First-principles data

| Compound | Symmetry | Theory | Result |
|---|---|---|---|
| CaYMg2 | P4/mmm, tetragonal | r2SCAN | ⟨V_Bader⟩(Ca) 17.3 Å3; ⟨V_Bader⟩(Y) 25.9 Å3; ⟨V_Bader⟩(Mg) 36.9 Å3 |
| K2CuBr2Cl2 | Fmmm, orthorhombic | r2SCAN+rVV10 shifted to the HSE06 gap | n∞ 1.76; electronic contribution to the dielectric constant 3.10; index of refraction at 589 nm 1.90; optical anisotropy Δn in the long-wavelength limit 0.281; birefringence Δn at 589 nm 0.452; lowest photon energy with direct absorption coefficient α_dir ≥ 1 μm⁻¹ 2.56 eV |
| Zr2Co3Ge | R-3m, rhombohedral | r2SCAN | V/N 14.0 Å³/atom |
| Ni2Pd5 | C2/c, monoclinic | r2SCAN | m(Ni) 1.19 μB |
| BaNi2SbAs | P4/nmm, tetragonal | r2SCAN | ε2^inter(3 eV) 7.9; ε2^inter(5 eV) 6.6 |
| Er3FeSi3 | C2/m, monoclinic | r2SCAN | V/N 19.3 Å³/atom |
| Ti3InCN | P-3m1, trigonal | r2SCAN | DOS at EF 0.43 per eV per atom |
| C14H10N2 | P2_1/c, monoclinic | r2SCAN+rVV10 shifted to the HSE06 gap | n∞ 2.00; electronic contribution to the dielectric constant 4.01; index of refraction at 589 nm 2.13; optical anisotropy Δn in the long-wavelength limit 0.707; birefringence Δn at 589 nm 0.882; νd 9.3 |
| CaBi2F8 | I4/mmm, tetragonal | r2SCAN | shear modulus of elasticity 24.3 GPa; elastic modulus 64.9 GPa; transverse contraction ratio 0.34; density ρ 5.85 g/cm^3; K 66.2 GPa; universal anisotropy index A^U 1.1 |
| KSn2VF8 | P-1, triclinic | r2SCAN+U+rVV10 shifted to the HSE06 gap | refractive index at 589 nm for light polarized at 36° to b 1.66; real part of the refractive index at 589 nm with the electric field 36° off the a axis 1.66; n(589 nm) at 13° from c 1.81 |
| Re2BrCl8 | C2/m, monoclinic | HSE06 | theoretical bandgap 0.00 eV |
| Mn3RhP2 | Pmc2_1, orthorhombic | r2SCAN | bulk modulus 107 GPa |
| Mn2Al5 | P63/mmc | r2SCAN | bulk modulus 103 GPa |
| Ba6AuP2I3 | C2/m | r2SCAN+rVV10 | electric field gradient Vzz at P 1.05 ×10²¹ V/m²; EFG asymmetry (P) 0.17 |
| SrCa2F7 | Cm, monoclinic | r2SCAN | bulk/shear modulus ratio 2.20; speed of sound (longitudinal) 5.84 km/s; vt 3.11 km/s; vm 3.47 km/s; Debye temp. 436 K; lower limit of lattice thermal conductivity 1.2 W m⁻¹ K⁻¹ |
| Pd2Au5In | Pbam, orthorhombic | r2SCAN | PDOS(EF) of palladium 4d orbitals per eV per atom of Pd 0.24; PDOS(EF) of gold 5d orbitals per eV per atom of Au 0.064; PDOS(EF) of indium 5s orbitals per eV per atom of In 0.11; PDOS(EF) of indium 5p orbitals per eV per atom of In 0.34 |